Task: estimate the scalar-relativistic LDA result for an isolated neutral Ru–Lu atom pair (lowest-energy state found, with respect to the isolated atoms) (remark: not checked against measurements).
Answer: interaction energy ΔE_int at 0.35 Å 10397.0 eV, interaction energy ΔE_int at 0.4 Å 7100.0 eV, interaction energy ΔE_int at 0.45 Å 4958.3 eV, interaction energy ΔE_int at 0.5 Å 3472.4 eV, interaction energy ΔE_int at 0.6 Å 1816.4 eV and interaction energy ΔE_int at 0.7 Å 1022.5 eV

Task: estimate the scalar-relativistic MP2 result for an isolated pair of neutral Na and Si atoms (lowest electronic state found, relative to the separate atoms) (remark: not checked against measurements).
Answer: interaction energy ΔE_int at 0.8 Å 94.60 eV, interaction energy ΔE_int at 0.9 Å 58.66 eV, interaction energy ΔE_int at 1 Å 38.11 eV, interaction energy ΔE_int at 1.1 Å 25.91 eV, interaction energy ΔE_int at 1.2 Å 18.30 eV and interaction energy ΔE_int at 1.3 Å 13.29 eV

Task: estimate the scalar-relativistic CCSD(T) result for an isolated pair of neutral Mn and As atoms (lowest electronic state found, relative to the separate atoms) (remark: not checked against measurements; less sure, as one determinant describes the pair poorly).
Answer: interaction energy ΔE_int at 1 Å 106.7 eV, interaction energy ΔE_int at 1.1 Å 67.46 eV and interaction energy ΔE_int at 1.2 Å 43.16 eV

Q: What does scalar-relativistic LDA give for an isolated pair of neutral Nb and Tc atoms (lowest electronic state found, relative to the separate atoms) (remark: not checked against measurements)?
A: The interaction energy ΔE_int at 0.3 Å is 10495.8 eV, the interaction energy ΔE_int at 0.35 Å is 7131.2 eV, the interaction energy ΔE_int at 0.4 Å is 5059.2 eV, the interaction energy ΔE_int at 0.45 Å is 3544.4 eV, the interaction energy ΔE_int at 0.5 Å is 2548.9 eV and the interaction energy ΔE_int at 0.6 Å is 1430.5 eV.

Q: What does scalar-relativistic CCSD(T) give for an isolated pair of neutral Ga and Re atoms (lowest electronic state found, relative to the separate atoms) (remark: not checked against measurements)?
A: The interaction energy ΔE_int at 0.9 Å is 280.4 eV.

Q: What does scalar-relativistic LDA give for an isolated neutral K–Rb atom pair (lowest-energy state found, with respect to the isolated atoms) (remark: not checked against measurements)?
A: The interaction energy ΔE_int at 1.2 Å is 68.60 eV, the interaction energy ΔE_int at 1.3 Å is 48.78 eV, the interaction energy ΔE_int at 1.4 Å is 34.89 eV, the interaction energy ΔE_int at 1.5 Å is 25.09 eV, the interaction energy ΔE_int at 1.6 Å is 18.04 eV and the interaction energy ΔE_int at 1.8 Å is 9.236 eV.

Task: estimate the scalar-relativistic CCSD(T) result for an isolated neutral N–Tc atom pair (lowest-energy state found, with respect to the isolated atoms) (remark: not checked against measurements).
Answer: interaction energy ΔE_int at 0.3 Å 2413.5 eV, interaction energy ΔE_int at 0.35 Å 1637.2 eV, interaction energy ΔE_int at 0.4 Å 1150.2 eV, interaction energy ΔE_int at 0.45 Å 833.9 eV, interaction energy ΔE_int at 0.5 Å 619.0 eV and interaction energy ΔE_int at 0.6 Å 350.7 eV

Q: What does scalar-relativistic r²SCAN give for an isolated neutral C–Re atom pair (lowest-energy state found, with respect to the isolated atoms) (remark: not checked against measurements)?
A: The interaction energy ΔE_int at 0.2 Å is 7129.4 eV, the interaction energy ΔE_int at 0.25 Å is 4349.8 eV, the interaction energy ΔE_int at 0.3 Å is 2837.0 eV, the interaction energy ΔE_int at 0.35 Å is 1913.6 eV, the interaction energy ΔE_int at 0.4 Å is 1322.9 eV and the interaction energy ΔE_int at 0.45 Å is 938.8 eV.

Q: What does scalar-relativistic MP2 give for an isolated neutral Ga–Pb atom pair (lowest-energy state found, with respect to the isolated atoms) (remark: not checked against measurements)?
A: The interaction energy ΔE_int at 0.8 Å is 556.1 eV, the interaction energy ΔE_int at 0.9 Å is 343.7 eV and the interaction energy ΔE_int at 1 Å is 214.0 eV.

Task: estimate the scalar-relativistic CCSD(T) result for an isolated neutral Xe–Au atom pair (lowest-energy state found, with respect to the isolated atoms) (remark: not checked against measurements).
Answer: interaction energy ΔE_int at 1.2 Å 148.8 eV, interaction energy ΔE_int at 1.3 Å 96.65 eV, interaction energy ΔE_int at 1.4 Å 63.33 eV, interaction energy ΔE_int at 1.5 Å 41.70 eV, interaction energy ΔE_int at 1.6 Å 27.49 eV and interaction energy ΔE_int at 1.8 Å 11.80 eV

Task: estimate the scalar-relativistic MP2 result for an isolated neutral C–Ru atom pair (lowest-energy state found, with respect to the isolated atoms) (remark: not checked against measurements).
Answer: interaction energy ΔE_int at 0.45 Å 735.9 eV, interaction energy ΔE_int at 0.5 Å 544.9 eV, interaction energy ΔE_int at 0.6 Å 309.8 eV, interaction energy ΔE_int at 0.7 Å 175.6 eV, interaction energy ΔE_int at 0.8 Å 95.57 eV and interaction energy ΔE_int at 0.9 Å 49.90 eV

Q: What does scalar-relativistic Hartree-Fock give for an isolated pair of neutral K and Mn atoms (lowest electronic state found, relative to the separate atoms) (remark: not checked against measurements)?
A: The interaction energy ΔE_int at 3 Å is 0.631 eV and the interaction energy ΔE_int at 3.25 Å is 0.324 eV.

Task: estimate the scalar-relativistic LDA result for an isolated neutral Cr–Y atom pair (lowest-energy state found, with respect to the isolated atoms) (remark: not checked against measurements).
Answer: interaction energy ΔE_int at 2 Å -1.894 eV and interaction energy ΔE_int at 2.2 Å -1.865 eV

Q: What does scalar-relativistic r²SCAN give for an isolated neutral Li–Cl atom pair (lowest-energy state found, with respect to the isolated atoms) (remark: not checked against measurements)?
A: The interaction energy ΔE_int at 0.05 Å is 10454.7 eV, the interaction energy ΔE_int at 0.07 Å is 6681.1 eV, the interaction energy ΔE_int at 0.1 Å is 3984.5 eV, the interaction energy ΔE_int at 0.125 Å is 2810.2 eV, the interaction energy ΔE_int at 0.15 Å is 2085.2 eV and the interaction energy ΔE_int at 0.2 Å is 1279.0 eV.

Q: What does scalar-relativistic ωB97M-V give for an isolated neutral Al–I atom pair (lowest-energy state found, with respect to the isolated atoms) (remark: not checked against measurements)?
A: The interaction energy ΔE_int at 0.6 Å is 772.7 eV, the interaction energy ΔE_int at 0.7 Å is 476.2 eV, the interaction energy ΔE_int at 0.8 Å is 293.7 eV, the interaction energy ΔE_int at 0.9 Å is 186.1 eV, the interaction energy ΔE_int at 1 Å is 122.4 eV and the interaction energy ΔE_int at 1.1 Å is 83.12 eV.

Q: What does scalar-relativistic r²SCAN give for an isolated neutral V–Cu atom pair (lowest-energy state found, with respect to the isolated atoms) (remark: not checked against measurements)?
A: The interaction energy ΔE_int at 0.2 Å is 12066.9 eV, the interaction energy ΔE_int at 0.25 Å is 7316.0 eV, the interaction energy ΔE_int at 0.3 Å is 4711.3 eV, the interaction energy ΔE_int at 0.35 Å is 3205.4 eV, the interaction energy ΔE_int at 0.4 Å is 2281.3 eV and the interaction energy ΔE_int at 0.45 Å is 1616.5 eV.